Simulation summary

Calculations on Zn_Al in cubic Ce₃AlC in Pm-3m (sublattice concentration 1/8) with PBEsol (remark: doubtful) yield a total magnetic moment per cell of 8.329 μ_B.
Calculations on the (001) surface of HfTiCu in P4/nmm (10.6 Å film) with v2-sregTM yield a density of states within about 0.2 eV of the Fermi energy of 1.389 states/eV per atom.
With MACE-MPA-0 (machine-learned potential), we obtain for monoclinic Zr₂TaNb₂Fe in C2/m a polycrystalline transverse sound velocity of 2.306 km/s and a θD from the mean sound velocity of 291.0 K.
Calculations on Cu_Ni (site 2 of 5) in tetragonal MnFe₅CoNi₅ in P4mm (20% Cu doping) with PBEsol yield a density of states within about 0.4 eV of the Fermi energy of 1.001 states/eV per atom, a spin polarisation near the Fermi level of -11.21 %, a total magnetic moment per cell of 15.25 μ_B and a largest atomic spin magnetic moment of 2.520 μ_B.
With rMS-RPBEl, we obtain for tetragonal Sr₄In₃AuN₄ in I4mm a density of states within about 0.4 eV of the Fermi energy of 0.342 states/eV per atom.
Calculations on cubic MgIrNiGa in F-43m with BLYP (remark: doubtful: it includes the strain energy of another functional's geometry) yield an E_form of -0.38 eV atom⁻¹.
With PBEsol, we obtain for the (10-10) surface of Ti2Ru3Ga in P-3m1 (11.1 Å film) a density of states within about 0.2 eV of the Fermi energy of 0.479 states/eV per atom.
Calculations on monoclinic ordered Hg₀.₂Zn₀.₈Se₀.₂Te₀.₈ in Cm with PBEsol (remark: without LO-TO splitting) yield a highest Γ-point phonon frequency of 208 cm^-1.